1. Sb3AsO2S4 (P1): r2SCAN+D4 E_f -0.62 eV atom⁻¹
2. MgAl2As2 (#166): HSE06 E_f -0.46 eV atom⁻¹
3. ScMoRu2 (#225): r²SCAN E_f -0.24 eV atom⁻¹
4. Mg3Co(CN)3 (P63/m): r²SCAN E_f -0.17 eV atom⁻¹